| compound | space group | system | functional | calculated band gap [eV] |
|---|---|---|---|---|
| Ru3WNb2Ti2 | #99 | P4mm-ordered, unlike-pair fraction 17% | GGA-PBEsol | 0.0 |
| SnTi4SiC2 | #187 | uniaxial strain ε = +1% along [11-20] | HSE06 hybrid DFT | 0.0 |
| cubic CsPbCl3 | Pm-3m | -3% biaxial strain in the (001) plane, other dimensions held | PBEsol+D3(BJ) | 1.3 |
| C6H18Cl4P2Si | #14 | under 1 GPa pressure | HSE06+D3 | 5.6 |
| Nb4NaCs3O12 | #229 | - | DD-PBE0 | 2.4 |
| C10H2CuF12O4 | #2 | under 2 GPa pressure | rVV10 | 1.1 |
| Pd2Ni3Co5 | #38 | - | HSE06 hybrid DFT | 0.0 |
| Bi2WO6 | C2/m | - | B1WC | 3.1 |